Computed values

According to vdW-DF2, Nb6Mg3Ag in Amm2 (on the lattice of Nb6AgHg3) has a D(E) averaged from about 0.2 eV below to about 0.2 eV above EF of 0.732 states/eV per atom.
At the r2SCAN meta-GGA level, Hf2Mo3 in R-3m shows a formation energy per atom of -0.07 eV atom⁻¹.
At the SevenNet-l3i5 (machine-learned potential) level, Sc₂Ti₂PSb in I4mm, no. 107 shows a second-order elastic constant C44 of 38.86 GPa, an isotropic Poisson ratio (VRH) of 0.296, a polycrystalline P-wave velocity of 5.405 km s⁻¹, a S-wave velocity of the polycrystalline material of 2.908 km s⁻¹ and a Debye temperature derived from elastic moduli of 361.1 K.
According to DFT (PBEsol), MgInAlTe₄ in I4̄, no. 82 has a second-order elastic constant C13 of 21.66 GPa, a second-order elastic constant C33 of 41.72 GPa, a second-order elastic constant C44 of 20.95 GPa, an isotropic Poisson ratio (VRH) of 0.268, a polycrystalline P-wave velocity of 3.114 km s⁻¹ and a S-wave velocity of the polycrystalline material of 1.752 km s⁻¹.
At the r2SCAN meta-GGA level, HfV₃O₆ in R3̄, no. 148 shows a calculated direct gap Eg,dir of 1.410 eV.
According to r2SCAN meta-GGA, CoAg₃ in Pm3̄m, no. 221 has a volumetric mass density of 9.825 g/cc, a mean nearest-neighbor separation of 2.838 angstrom, a lattice constant a of 4.014 angstrom and an average of the 12 shortest interatomic distances from the Ag site of 2.838 angstrom.
At the PET-OMat-S (machine-learned potential) level, Nb7Ni in R-3m (+1% uniaxial strain along [11-20]) shows a volume per atom of 17.5 Å³ per atom.
At the HSE06 hybrid DFT level, CaH2 in Fm-3m (-0.5% biaxial strain in the (001) plane) shows a calculated direct gap Eg,dir of 4.163 eV, a ΔE vs. the undeformed cell of 0.304 meV per atom and an average in-plane normal stress (+ tensile, − compressive) of -0.557 GPa.
According to rSCAN, SnSe2 in P63/mmc (remark: doubtful: it includes the strain energy of another functional's geometry) has an energy difference ΔE with respect to the I4/mcm phase of 62.51 meV per atom.
At the mBJ level, Ag₃HfF₇ in Cm, no. 8 shows an electron effective mass of 0.85 m0.
At the DFT (PBEsol) level, ZrHfCu in P4/nmm, no. 129 shows a D(E) averaged from about 0.2 eV below to about 0.2 eV above EF of 0.580 states/eV per atom.
According to DFT-LDA, VNbSe₂Te₂ in P6̄m2, no. 187 has a calculated band gap of 0.00 eV.
According to MACE-MPA-0 (machine-learned potential), NiCu₂Sn₄ in R3̄m, no. 166 has a second-order elastic constant C44 of 32.92 GPa, an isotropic Poisson ratio (VRH) of 0.332, a polycrystalline P-wave velocity of 3.718 km s⁻¹, a S-wave velocity of the polycrystalline material of 1.865 km s⁻¹ and a Debye temperature derived from elastic moduli of 228.9 K.
According to MS2, Ga₂CS in I4̄2d, no. 122 (fixed Al₂CS cell) has a calculated direct gap Eg,dir of 1.879 eV.
At the DFT (PBEsol) level, Ir₄Rh₄Zn₄Al₃In in P4̄2m, no. 111 shows a calculated band gap of 0.00 eV.
According to PET-OMAD-S (machine-learned potential), MoNbAs₃ in C2/m, no. 12 ((100) biaxial strain, ε = -0.8%) has a ΔE vs. the undeformed cell of 1.331 meV per atom and an average in-plane normal stress (+ tensile, − compressive) of -1.642 GPa.
At the r2SCAN+D3(BJ) level, ordered HfSe₁.₈Te₀.₂ in P3m1, no. 156 ((0001) biaxial strain, ε = +2%) shows a ΔE vs. the undeformed cell of 8.446 meV per atom and an average in-plane normal stress (+ tensile, − compressive) of 2.604 GPa.
According to OFR2, PtV2Se6 in C2/m (no spin) (remark: doubtful: it includes the strain energy of another functional's geometry) has a total energy referenced to the ferromagnetically initialised calculation of 111.1 meV per V atom.
At the LAK level, NbMoCo6 in P-6m2 (remark: doubtful: it includes the strain energy of another functional's geometry) shows a formation energy per atom of 0.34 eV atom⁻¹.
According to SevenNet-l3i5 (machine-learned potential), Cu₂InGaO₄ in R3̄m, no. 166 has a modulus of rigidity (Hill average) of 42.83 GPa, an E_VRH of 116.7 GPa, a second-order elastic constant C11 of 175.2 GPa, a second-order elastic constant C12 of 90.65 GPa, a second-order elastic constant C13 of 107.5 GPa and a second-order elastic constant C33 of 395.4 GPa.
According to DFT-LDA, Mg₂RhCuO₆ in R3, no. 146 (remark: doubtful: it includes the strain energy of another functional's geometry) has a formation energy per atom of -1.74 eV atom⁻¹.
According to DFT (PBEsol), NaCaIrH₆ in P4/nmm, no. 129 has a compression modulus of 39 GPa.
At the r2SCAN meta-GGA level, TaGe2 in P4/nmm shows a volumetric mass density of 10.69 g/cc, a mean nearest-neighbor separation of 2.664 angstrom, a lattice constant a of 3.546 angstrom, a lattice constant c of 8.063 angstrom and a smallest separation between any tantalum atom and another atom of 2.728 angstrom. Measurements on TaGe2 (CrSi2 type, P6222) find a density of 11.392 g/cm³ (X-ray density).
At the PET-OMat-S (machine-learned potential) level, CrAu₂ in Pnma, no. 62 (at 12 gigapascals) shows a volume per atom of 15.2 Å³ per atom.